Relaxed structures from a DFT study of Si on Hf's site near the interface of orthorhombic Hf0.5Zr0.5O2(100) on amorphous SiO2

They can include metastable forms and reference structures, such as a clean host or a free molecule. Learned potentials proposed many of the starting structures, and made any amorphous part.

A periodic cell (Hf24O174Si38Zr25), relaxed in r2SCAN:
261
Lattice="11.3069 0 0 0.0483 11.343 0 0 0 25.8547" pbc="T T T"
O 11.189 10.269 0.033
O 2.874 6.006 0.148
O 6.736 1.061 0.15
O 4.94 7.651 0.213
O 7.264 8.836 0.23
O 9.312 1.872 0.27
O 0.344 6.782 0.301
O 4.886 4.115 0.368
O 2.449 10.917 0.363
Zr 2.418 1.842 0.945
Zr 9.115 4.115 0.921
Hf 1.092 4.977 0.933
Hf 3.554 9.288 1.032
Zr 11.294 8.601 1.183
Hf 5.915 2.777 1.329
Zr 4.643 5.829 1.279
Zr 6.833 10.68 1.261
Hf 10.469 0.606 1.429
Hf 8.227 7.391 1.377
O 8.8 10.74 1.736
O 4.255 1.599 1.771
O 10.924 3.685 1.806
O 6.593 6.195 1.826
O 1.86 8.456 1.873
O 7.69 3.31 2.381
O 2.031 3.409 2.442
O 5.31 10.083 2.386
O 0.944 1.082 2.451
O 9.904 7.92 2.544
O 3.199 5.586 2.649
O 8.896 5.603 2.562
O 4.153 7.909 2.639
O 6.496 1.007 2.736
O 11.037 10.23 2.689
O 0.699 6.135 2.918
O 7.475 8.686 2.934
O 5.279 4.036 2.969
O 3.018 10.736 3.029
O 9.802 1.625 3.098
Zr 4.604 0.529 3.6
Zr 0.269 2.866 3.606
Zr 7.057 5.111 3.627
Zr 2.421 7.324 3.618
Zr 9.266 9.673 3.706
Hf 5.632 8.571 3.933
Hf 7.963 1.81 3.996
Hf 3.426 4.094 4.019
Hf 10.304 6.293 4.005
Hf 1.276 10.876 3.966
O 5.822 6.537 4.44
O 3.519 1.996 4.477
O 10.356 4.249 4.492
O 1.239 8.796 4.489
O 8.125 11.095 4.549
O 0.534 1.282 5.023
O 7.302 3.531 4.97
O 9.572 8.084 5.05
O 5.053 10.337 5.013
O 2.742 5.819 5.116
O 1.697 3.544 5.243
O 8.459 5.822 5.2
O 6.179 1.284 5.326
O 3.946 8.101 5.264
O 10.698 10.378 5.277
O 6.984 8.821 5.628
O 9.194 2.015 5.74
O 4.699 4.287 5.695
O 0.181 6.519 5.714
O 2.46 11.087 5.729
Zr 6.775 10.837 6.187
Zr 2.357 1.804 6.324
Zr 9.091 4.092 6.306
Zr 4.581 6.375 6.305
Zr 0.09 8.611 6.269
Hf 10.464 0.652 6.52
Hf 5.85 2.927 6.639
Hf 8.108 7.386 6.603
Hf 1.364 5.128 6.669
Hf 3.641 9.704 6.66
O 6.417 6.295 7.119
O 1.923 8.565 7.129
O 4.195 1.701 7.202
O 10.937 3.954 7.186
O 8.616 11.09 7.308
O 7.527 3.617 7.533
O 0.796 1.171 7.626
O 3.146 5.676 7.692
O 9.901 7.958 7.651
O 5.423 10.296 7.662
O 8.801 5.707 7.843
O 11.003 10.245 7.813
O 1.983 3.404 7.938
O 4.271 8.013 7.874
O 6.683 1.25 8.007
O 0.754 6.258 8.344
O 7.534 8.621 8.264
O 9.591 1.757 8.399
O 5.202 3.921 8.43
O 3.04 10.834 8.39
Si 8.207 0.925 8.498
Zr 2.504 7.442 8.912
Zr 9.293 9.579 8.932
Zr 0.173 2.924 9.013
Zr 6.971 5.098 8.986
Zr 4.789 0.694 9.071
Hf 10.218 6.353 9.226
Hf 1.203 10.853 9.177
Hf 5.733 8.667 9.303
Hf 3.409 4.05 9.368
O 1.193 8.803 9.645
O 5.703 6.576 9.678
O 10.294 4.336 9.848
O 8.207 11.294 9.791
O 3.405 1.955 9.908
O 0.523 1.226 10.16
O 5.141 10.411 10.248
O 2.712 5.841 10.266
O 9.642 8.117 10.258
O 8.434 5.983 10.408
O 10.663 10.39 10.38
O 3.891 8.191 10.544
O 1.562 3.56 10.624
O 7.162 3.822 10.62
O 5.911 1.413 10.733
O 7.076 8.95 10.889
O 0.049 6.576 11.028
O 4.552 4.265 11.094
O 2.249 10.872 11.14
O 9.22 2.238 11.494
Zr 4.462 6.388 11.458
Zr 0.154 8.691 11.482
Zr 2.19 1.58 11.551
Zr 8.969 4.202 11.572
Hf 10.076 0.488 11.736
Zr 6.71 11.021 11.68
Hf 1.239 5.296 11.909
Hf 8.247 7.55 11.868
Hf 5.907 3.042 12.123
O 6.379 6.413 12.174
O 1.851 8.259 12.298
Hf 3.391 9.518 12.315
O 8.498 11.013 12.44
O 10.911 4.059 12.552
O 0.366 1.507 12.7
O 3.552 1.087 12.947
O 3.024 5.857 12.874
O 9.913 8.207 12.901
O 8.757 5.828 13.04
O 11.009 10.363 12.995
O 5.174 10.439 13.097
O 6.191 1.278 13.226
O 4.62 7.809 13.175
O 1.929 3.353 13.29
O 7.427 3.823 13.339
Si 0.314 2.934 13.445
O 7.29 8.338 13.521
O 4.574 3.478 13.647
Si 6.103 7.291 13.583
Si 4.845 0.563 13.807
O 0.814 5.933 13.819
Si 10.354 9.3 14.045
Si 7.786 5.182 14.199
O 2.711 9.914 14.16
Si 3.192 3.569 14.42
Si 2.298 6.178 14.364
O 6.474 6.094 14.65
O 0.326 8.741 14.848
O 11.063 2.745 14.9
O 9.213 9.611 15.149
O 2.898 4.94 15.223
O 2.582 7.505 15.216
Si 1.899 8.98 15.187
O 4.751 0.698 15.432
O 2.858 2.394 15.497
O 8.667 5.021 15.544
O 0.371 0.313 15.969
Si 11.079 1.789 16.198
Si 4.093 1.86 16.388
O 9.553 7.369 16.489
O 9.522 1.595 16.586
O 5.052 3.176 16.575
Si 9.237 8.956 16.648
O 1.818 9.599 16.703
Si 9.422 5.782 16.763
O 10.814 5.007 17.07
Si 0.566 10.524 17.147
O 0.561 2.626 17.334
O 7.501 3.076 17.339
O 7.812 9.149 17.45
O 10.473 9.709 17.403
Si 6.047 3.586 17.781
O 3.666 1.411 17.894
Si 8.708 2.163 17.854
Si 11.092 3.801 18.132
O 6.116 5.159 18.189
O 8.665 5.583 18.164
O 0.817 0.015 18.506
O 8.099 0.909 18.657
O 9.742 3.079 18.716
Si 7.093 8.912 18.912
Si 7.358 5.81 19.046
O 5.574 2.738 19.076
O 5.475 9.053 19.178
O 7.33 7.383 19.339
Si 4.256 1.847 19.358
O 0.677 4.31 19.352
O 1.274 6.894 19.679
O 7.793 9.957 19.93
Si 8.454 0.06 19.979
Si 0.323 10.953 19.974
O 4.705 0.523 20.145
O 0.572 9.376 20.058
O 10.075 11.237 20.12
O 3.301 2.661 20.407
Si 1.165 5.431 20.37
O 3.094 8.71 20.395
O 7.493 5.052 20.461
Si 1.556 8.229 20.557
Si 4.698 8.778 20.597
O 2.633 5.105 20.932
O 1.006 0.439 21.134
O 7.975 0.913 21.239
O 5.084 4.379 21.208
O 5.202 7.425 21.338
Si 3.576 3.914 21.433
Si 4.691 0.143 21.723
Si 6.585 4.61 21.718
O 0.179 5.521 21.657
O 5.065 9.915 21.698
O 1.083 7.939 22.087
O 7.196 3.245 22.304
O 3.27 0.404 22.387
Si 7.236 1.647 22.433
Si 1.699 0.649 22.559
O 5.754 1.022 22.564
Si 0.455 6.623 22.817
O 6.502 5.763 22.857
Si 5.467 7.012 22.884
O 3.387 3.677 23.033
O 1.407 2.131 23.149
O 4.086 6.676 23.64
O 10.403 6.784 23.669
O 6.172 8.217 23.731
O 1.222 10.919 23.668
O 8.105 1.364 23.776
O 1.611 6.199 23.85
Si 2.519 2.85 24.127
Si 2.823 6.938 24.649
O 3.319 1.734 24.964
O 2.654 8.469 25.145
Si 5.88 8.675 25.234
Si 7.936 1.889 25.269
Si 10.193 6.447 25.254
Si 1.139 11.098 25.255
O 1.876 3.583 25.483
O 10.692 4.799 25.503
O 7.446 3.397 25.605
O 5.208 10.102 25.614
O 0.594 1.225 25.777
O 8.643 5.897 25.794
O 9.685 7.989 25.847

A periodic cell (Hf24O174Si38Zr25, charge -1, net moment 1 μB), relaxed in r2SCAN:
261
Lattice="11.3069 0 0 0.0483 11.343 0 0 0 25.8547" pbc="T T T"
O 11.183 10.247 0.014
O 2.886 5.979 0.126
O 6.745 1.024 0.18
O 4.951 7.619 0.196
O 7.273 8.814 0.222
O 9.316 1.849 0.267
O 0.361 6.758 0.286
O 4.885 4.079 0.376
O 2.444 10.889 0.36
Zr 9.116 4.085 0.935
Zr 2.426 1.811 0.968
Hf 1.107 4.961 0.963
Hf 3.553 9.262 1.029
Zr 11.296 8.58 1.168
Zr 4.641 5.8 1.282
Zr 6.84 10.638 1.288
Hf 10.467 0.591 1.441
Hf 5.906 2.743 1.353
Hf 8.229 7.361 1.372
O 8.81 10.716 1.734
O 4.256 1.558 1.789
O 10.931 3.65 1.809
O 6.597 6.168 1.815
O 1.857 8.431 1.859
O 7.689 3.27 2.393
O 5.294 10.038 2.377
O 0.951 1.052 2.452
O 2.032 3.364 2.462
O 9.909 7.891 2.529
O 3.17 5.539 2.621
O 8.9 5.574 2.551
O 4.132 7.852 2.601
O 11.052 10.204 2.67
O 6.485 0.962 2.776
O 0.695 6.106 2.901
O 7.476 8.673 2.914
O 5.278 4.006 2.966
O 3.027 10.704 3.028
O 9.801 1.589 3.11
Zr 0.265 2.84 3.62
Zr 7.06 5.075 3.628
Zr 2.417 7.293 3.621
Zr 4.615 0.471 3.65
Zr 9.294 9.645 3.699
Hf 5.603 8.519 3.902
Hf 3.442 4.068 4.029
Hf 10.308 6.269 4.001
Hf 1.282 10.855 3.963
Hf 7.946 1.759 4.053
O 5.753 6.452 4.388
O 3.57 1.978 4.498
O 10.367 4.241 4.49
O 1.232 8.775 4.47
O 8.154 11.037 4.546
O 0.553 1.262 5.017
O 7.296 3.507 4.972
O 9.594 8.05 5.032
O 5.088 10.284 5.022
O 2.75 5.787 5.099
O 1.708 3.517 5.248
O 8.454 5.814 5.186
O 3.916 8.073 5.234
O 10.719 10.379 5.259
O 6.301 1.202 5.443
O 6.853 8.609 5.577
O 9.238 2.036 5.736
O 4.704 4.248 5.712
O 0.201 6.51 5.697
O 2.492 11.083 5.705
Zr 6.92 10.57 6.242
Zr 2.372 1.793 6.332
Zr 9.096 4.098 6.309
Zr 4.613 6.352 6.289
Zr 0.091 8.608 6.264
Hf 10.467 0.655 6.515
Hf 5.876 2.863 6.645
Hf 8.159 7.404 6.605
Hf 3.671 9.704 6.65
Hf 1.377 5.122 6.666
O 6.43 6.298 7.124
O 1.927 8.571 7.109
O 4.194 1.703 7.225
O 10.947 3.978 7.18
O 8.612 11.261 7.395
O 7.533 3.63 7.52
O 0.788 1.181 7.612
O 3.156 5.683 7.677
O 9.961 7.911 7.687
O 5.42 10.32 7.697
O 8.808 5.712 7.839
O 11.01 10.254 7.774
O 1.991 3.408 7.941
O 4.28 8.021 7.855
O 6.662 1.375 8.214
O 7.495 8.712 8.204
O 0.77 6.246 8.345
O 5.206 3.948 8.438
O 3.034 10.844 8.368
O 9.597 1.879 8.463
Si 8.207 1.048 8.603
Zr 9.28 9.62 8.847
Zr 2.503 7.447 8.886
Zr 0.162 2.956 9.01
Zr 6.957 5.114 8.963
Zr 4.793 0.71 9.087
Hf 10.221 6.386 9.227
Hf 1.202 10.871 9.159
Hf 5.704 8.706 9.305
Hf 3.417 4.063 9.359
O 1.2 8.815 9.624
O 5.705 6.607 9.675
O 8.236 0.041 9.886
O 3.411 1.98 9.918
O 10.301 4.367 9.868
O 0.541 1.253 10.133
O 9.619 8.158 10.239
O 2.715 5.855 10.256
O 5.108 10.428 10.29
O 10.681 10.412 10.34
O 8.426 6.009 10.395
O 3.879 8.207 10.528
O 1.561 3.582 10.634
O 7.148 3.841 10.624
O 5.883 1.414 10.809
O 7.069 8.986 10.867
O 0.049 6.613 11.02
O 4.549 4.287 11.104
O 2.247 10.895 11.119
Zr 4.46 6.405 11.445
Zr 0.142 8.728 11.448
Zr 2.172 1.603 11.54
O 9.193 2.272 11.522
Zr 8.953 4.234 11.564
Hf 10.01 0.496 11.687
Zr 6.698 11.033 11.721
Hf 8.245 7.583 11.834
Hf 1.226 5.318 11.893
Hf 5.896 3.059 12.135
O 6.378 6.442 12.165
O 1.838 8.304 12.289
Hf 3.385 9.547 12.285
O 10.893 4.092 12.55
O 8.48 11.04 12.504
O 0.328 1.525 12.66
O 3.008 5.882 12.862
O 9.906 8.231 12.884
O 3.525 1.108 12.958
O 8.75 5.864 13.031
O 10.99 10.393 12.959
O 5.155 10.463 13.118
O 4.612 7.834 13.158
O 6.173 1.307 13.281
O 1.9 3.363 13.293
O 7.409 3.861 13.349
Si 0.281 2.943 13.418
O 7.279 8.39 13.488
Si 6.102 7.333 13.561
O 4.549 3.501 13.656
Si 4.816 0.587 13.82
O 0.796 5.967 13.804
Si 10.341 9.334 14.014
O 2.706 9.947 14.146
Si 7.778 5.223 14.187
Si 2.279 6.208 14.346
Si 3.161 3.593 14.415
O 6.48 6.152 14.646
O 0.312 8.789 14.833
O 11.03 2.751 14.877
O 9.205 9.632 15.134
O 2.869 4.969 15.214
O 2.565 7.534 15.2
Si 1.89 9.012 15.161
O 4.707 0.711 15.451
O 2.832 2.431 15.51
O 8.659 5.048 15.535
O 0.357 0.332 15.959
Si 11.062 1.807 16.179
Si 4.065 1.885 16.392
O 9.55 7.39 16.488
O 9.511 1.61 16.593
O 5.042 3.188 16.583
Si 9.232 8.978 16.629
O 1.81 9.622 16.687
Si 9.416 5.803 16.751
O 10.811 5.033 17.064
Si 0.558 10.543 17.133
O 0.552 2.647 17.309
O 7.496 3.09 17.358
O 7.805 9.166 17.435
O 10.463 9.731 17.394
Si 6.036 3.594 17.787
O 3.636 1.443 17.902
Si 8.711 2.185 17.865
Si 11.098 3.823 18.117
O 6.104 5.17 18.193
O 8.656 5.593 18.151
O 0.808 0.031 18.497
O 8.11 0.935 18.681
O 9.752 3.106 18.715
Si 7.093 8.922 18.897
Si 7.354 5.82 19.037
O 5.562 2.746 19.083
O 5.475 9.059 19.171
O 0.706 4.324 19.325
O 7.332 7.394 19.325
Si 4.242 1.856 19.363
O 1.313 6.898 19.678
O 7.793 9.964 19.917
Si 8.463 0.061 19.986
O 0.597 9.38 20.039
Si 0.333 10.957 19.967
O 4.688 0.519 20.131
O 10.082 11.223 20.125
O 3.3 2.657 20.431
Si 1.189 5.433 20.361
O 3.107 8.723 20.427
O 7.491 5.061 20.451
Si 1.569 8.235 20.563
Si 4.716 8.786 20.601
O 2.649 5.1 20.942
O 1.012 0.441 21.132
O 5.096 4.359 21.232
O 7.988 0.894 21.261
O 5.224 7.428 21.331
Si 3.582 3.908 21.46
O 0.186 5.52 21.633
Si 4.693 0.148 21.712
Si 6.602 4.607 21.718
O 5.103 9.928 21.69
O 1.06 7.942 22.08
O 7.239 3.248 22.292
O 3.271 0.378 22.383
Si 7.241 1.65 22.438
O 5.741 1.061 22.534
Si 1.703 0.642 22.564
Si 0.457 6.611 22.809
O 6.523 5.764 22.851
Si 5.481 7.009 22.879
O 3.39 3.671 23.056
O 1.419 2.124 23.152
O 4.096 6.66 23.617
O 10.406 6.743 23.665
O 6.177 8.216 23.724
O 1.22 10.912 23.665
O 8.08 1.346 23.79
O 1.627 6.187 23.82
Si 2.526 2.833 24.151
Si 2.836 6.917 24.637
O 3.322 1.704 24.969
O 2.666 8.448 25.126
Si 5.885 8.657 25.234
Si 7.928 1.862 25.29
Si 10.203 6.409 25.257
Si 1.135 11.084 25.256
O 1.887 3.56 25.505
O 10.703 4.771 25.518
O 7.439 3.369 25.618
O 5.212 10.08 25.616
O 0.597 1.208 25.782
O 8.648 5.861 25.788
O 9.689 7.953 25.835

A periodic cell (Hf24O174Si38Zr25, charge -2), relaxed in r2SCAN:
261
Lattice="11.3069 0 0 0.0483 11.343 0 0 0 25.8547" pbc="T T T"
O 9.693 8 0.005
O 11.208 10.255 0.029
O 6.738 1.065 0.1
O 2.877 6.009 0.146
O 9.321 1.868 0.247
O 4.935 7.653 0.227
O 7.263 8.841 0.233
O 4.901 4.142 0.327
O 0.358 6.796 0.295
O 2.46 10.93 0.369
Zr 9.116 4.125 0.913
Zr 2.413 1.843 0.961
Hf 1.096 4.992 0.966
Hf 3.567 9.325 1.111
Zr 11.304 8.601 1.209
Hf 5.907 2.789 1.294
Zr 4.644 5.829 1.296
Zr 6.841 10.706 1.259
Hf 10.471 0.603 1.425
Hf 8.23 7.402 1.391
O 4.257 1.604 1.744
O 8.803 10.743 1.709
O 10.922 3.686 1.789
O 6.599 6.201 1.808
O 1.874 8.446 1.872
O 7.682 3.316 2.319
O 0.949 1.08 2.438
O 2.023 3.412 2.42
O 5.332 10.085 2.399
O 8.901 5.609 2.546
O 3.178 5.587 2.641
O 9.909 7.926 2.555
O 6.497 1.022 2.67
O 4.167 7.918 2.67
O 11.03 10.239 2.688
O 5.267 4.058 2.923
O 0.689 6.134 2.903
O 7.487 8.671 2.947
O 3.021 10.711 3.002
O 9.8 1.632 3.069
Zr 4.63 0.525 3.616
Zr 0.263 2.856 3.61
Zr 7.062 5.119 3.618
Zr 2.438 7.33 3.645
Zr 9.266 9.684 3.745
Hf 7.958 1.805 3.96
Hf 3.427 4.088 4.018
Hf 10.301 6.304 4.012
Hf 5.666 8.593 3.99
Hf 1.27 10.875 3.983
O 3.486 1.991 4.413
O 5.823 6.526 4.441
O 10.337 4.243 4.463
O 1.239 8.788 4.48
O 8.089 11.103 4.5
O 7.32 3.527 4.88
O 0.492 1.278 5.004
O 5.058 10.348 5.034
O 2.739 5.816 5.113
O 9.576 8.09 5.052
O 6.137 1.306 5.194
O 1.676 3.558 5.212
O 8.454 5.84 5.189
O 3.955 8.079 5.274
O 10.725 10.377 5.277
O 4.688 4.265 5.677
O 0.179 6.513 5.701
O 6.97 8.8 5.661
O 2.47 11.071 5.701
O 9.145 1.996 5.752
Zr 2.289 1.798 6.289
Zr 9.082 4.091 6.268
Zr 4.597 6.341 6.307
Zr 0.072 8.626 6.291
Zr 6.834 10.947 6.303
Hf 10.356 0.623 6.614
Hf 5.826 2.818 6.61
Hf 8.101 7.413 6.624
Hf 3.658 9.687 6.645
Hf 1.355 5.126 6.666
O 6.413 6.295 7.148
O 1.926 8.553 7.119
O 8.695 10.807 7.149
O 4.068 1.738 7.178
O 10.934 3.951 7.154
O 7.442 3.692 7.372
O 0.836 1.117 7.594
O 9.894 7.963 7.644
O 3.154 5.643 7.686
O 5.426 10.182 7.663
O 6.457 1.126 7.769
O 8.806 5.68 7.84
O 11.05 10.214 7.847
O 1.964 3.414 7.937
O 4.261 7.974 7.887
O 0.756 6.279 8.322
O 7.539 8.577 8.334
O 3.085 10.803 8.38
O 9.831 1.661 8.481
O 5.218 3.867 8.47
Zr 6.957 5.019 8.947
Zr 2.507 7.422 8.891
Zr 9.211 9.766 8.897
Zr 4.846 0.677 8.979
Zr 0.186 2.911 8.984
Hf 10.202 6.428 9.179
Hf 1.25 10.848 9.152
Hf 5.729 8.658 9.292
Hf 3.412 4.02 9.365
Si 8.407 1.811 9.468
O 5.699 6.529 9.689
O 1.252 8.794 9.669
O 10.343 4.381 9.832
O 8.316 0.094 9.94
O 3.455 1.95 9.908
O 0.646 1.214 10.137
O 9.626 8.177 10.233
O 5.202 10.431 10.226
O 2.704 5.835 10.261
O 8.459 5.998 10.384
O 10.734 10.389 10.382
O 1.584 3.55 10.646
O 3.914 8.182 10.581
O 5.956 1.445 10.782
O 7.06 4.004 10.843
O 7.099 9.008 10.913
O 0.034 6.586 11.008
O 9.241 2.209 11.059
O 4.485 4.241 11.145
O 2.322 10.863 11.16
Zr 0.147 8.677 11.445
Zr 2.224 1.583 11.514
Zr 8.96 4.288 11.494
Zr 4.474 6.36 11.458
Hf 10.051 0.425 11.692
Zr 6.721 11.053 11.686
Hf 8.247 7.582 11.824
Hf 1.22 5.283 11.859
Hf 5.862 3.05 12.193
O 6.395 6.453 12.161
O 1.823 8.263 12.337
Hf 3.388 9.482 12.305
O 10.853 4.017 12.522
O 8.49 11.162 12.568
O 0.306 1.504 12.653
O 2.979 5.86 12.863
O 9.9 8.203 12.9
O 3.557 1.161 12.984
O 8.753 5.822 13
O 10.998 10.354 12.975
O 5.141 10.453 13.087
O 4.622 7.777 13.22
O 6.181 1.283 13.296
O 1.9 3.343 13.29
Si 0.291 2.917 13.411
O 7.476 3.765 13.409
O 7.304 8.352 13.527
Si 6.126 7.295 13.582
O 4.56 3.543 13.725
Si 4.824 0.562 13.819
O 0.755 5.92 13.78
Si 10.338 9.304 14.026
Si 7.819 5.162 14.181
O 2.713 9.92 14.177
Si 2.232 6.182 14.334
Si 3.143 3.584 14.431
O 6.514 6.085 14.637
O 11.067 2.754 14.885
O 0.298 8.774 14.868
O 9.202 9.631 15.14
O 2.805 4.949 15.226
O 2.519 7.496 15.212
Si 1.881 8.989 15.177
O 4.715 0.688 15.456
O 2.829 2.412 15.522
O 8.722 5.051 15.527
O 0.377 0.337 15.971
Si 11.085 1.814 16.186
Si 4.072 1.867 16.388
O 9.555 7.402 16.515
O 9.528 1.621 16.58
O 5.041 3.177 16.584
Si 9.229 8.989 16.637
O 1.802 9.603 16.708
Si 9.434 5.812 16.759
O 10.829 5.052 17.099
Si 0.561 10.543 17.141
O 0.556 2.655 17.331
O 7.499 3.094 17.339
O 7.797 9.179 17.437
O 10.452 9.753 17.405
Si 8.712 2.185 17.845
Si 6.04 3.594 17.776
O 3.654 1.431 17.906
Si 11.095 3.827 18.137
O 8.652 5.594 18.147
O 6.103 5.17 18.184
O 0.811 0.038 18.503
O 8.113 0.923 18.644
O 9.74 3.104 18.712
Si 7.086 8.932 18.899
Si 7.349 5.826 19.03
O 5.578 2.752 19.08
O 5.47 9.072 19.182
O 7.321 7.401 19.314
Si 4.256 1.864 19.361
O 0.676 4.321 19.368
O 1.289 6.906 19.682
O 7.794 9.973 19.918
Si 8.457 0.075 19.968
O 0.58 9.388 20.031
Si 0.327 10.967 19.97
O 4.711 0.538 20.141
O 10.076 11.244 20.125
O 3.306 2.675 20.414
Si 1.173 5.446 20.381
O 3.097 8.732 20.41
O 7.484 5.081 20.451
Si 1.557 8.247 20.558
Si 4.704 8.799 20.61
O 2.644 5.118 20.928
O 1.006 0.441 21.139
O 7.965 0.934 21.216
O 5.088 4.386 21.218
O 5.211 7.447 21.348
Si 3.577 3.925 21.448
Si 4.697 0.167 21.722
Si 6.589 4.633 21.718
O 0.189 5.546 21.665
O 5.081 9.941 21.699
O 1.06 7.972 22.078
O 7.219 3.269 22.283
O 3.272 0.419 22.372
Si 7.246 1.671 22.425
Si 1.701 0.661 22.569
O 5.756 1.061 22.55
Si 0.459 6.652 22.831
O 6.511 5.787 22.852
Si 5.468 7.033 22.903
O 3.378 3.69 23.039
O 1.405 2.147 23.137
O 4.088 6.684 23.642
O 8.127 1.374 23.748
O 10.405 6.807 23.672
O 6.162 8.239 23.746
O 1.236 10.923 23.668
O 1.629 6.239 23.839
Si 2.51 2.86 24.142
Si 2.833 6.968 24.673
O 3.312 1.732 24.949
Si 7.949 1.896 25.249
O 2.668 8.496 25.152
Si 10.201 6.461 25.266
Si 5.869 8.683 25.261
Si 1.154 11.093 25.263
O 1.872 3.591 25.486
O 10.703 4.819 25.495
O 7.463 3.406 25.553
O 5.204 10.113 25.632
O 0.595 1.221 25.762
O 8.648 5.911 25.784
